DFT results

Task: estimate the r²SCAN+rVV10 result for the TiC/o-Hf0.5Zr0.5O2/TiC stack in short circuit ((001)-oriented Pca2_1 film, C-terminated (111) electrodes) (8 cation planes thick, ordered alloy, rock-salt TiC strained to fit the film, single domain, polarization counted from cubic fluorite, at the interface that the polarization points away from) (remark: not checked against measurements; an electrode reconstructed; an interface reacted).
Answer: 2D density of O(film)···C(electrode) close contacts 3.8 per nm², shortest distance from a film oxygen atom to an electrode carbon atom 1.39 angstrom, interatomic distance averaged over O(film)···C(electrode) contacts 1.40 angstrom, 2D density of O(film)···Ti(electrode) close contacts 16.4 per nm², shortest distance from a film oxygen atom to an electrode titanium atom 2.01 angstrom and interatomic distance averaged over O(film)···Ti(electrode) contacts 2.13 angstrom